CsCl-type RhIn [Pm-3m], (110) surface, 9.0 Å film
functional: MACE-MPA-0 (machine-learned potential)
surface formation energy: 1.08 J/m^2

monoclinic PtSn₃Se₈ [C2/m], 2D slab, 2 layers
functional: HSE06@PBE
computed band gap: 1.30 eV

rhombohedral MgPbSSe [R3m], (11-20) facet, 8.0 Å film
functional: HSE06@PBE
computed Eg^dir: 2.512 eV

trigonal Hf₃S₃Te₂Se [P31m]
functional: optB88-vdW
remark: doubtful: so small a gap may close between the k-points
computed band gap: 0.10 eV

trigonal AlGa₃In₄N₈ [P3m1], Zn_In defect (site 2 of 4), 1 in 12
functional: DFT (PBEsol)
remark: doubtful
total spin moment ms of the cell: 0.046 μB
maximum spin magnetic moment on a single atom: 0.007 μB

RbKZn2F6 [Fm-3m]
functional: r2SCAN+D3(BJ)
formation energy from the elements: -2.84 eV per atom

hexagonal WZrN₂ [P-6m2], Vac_N⁰ defect (next to 3 W and 2 Zr), 32-atom cell, from the pure elements
functional: PET-MAD-S 1.6 (machine-learned potential)
formation enthalpy: 1.57 eV

ZrHfS₂Te₂, As_S defect (next to 2 Hf and 1 Zr) in a sheet, 1 in 12
functional: r2SCAN meta-GGA
remark: doubtful: the k-mesh, or the interpolation on it, may be too coarse
vacuum work function: 5.15 eV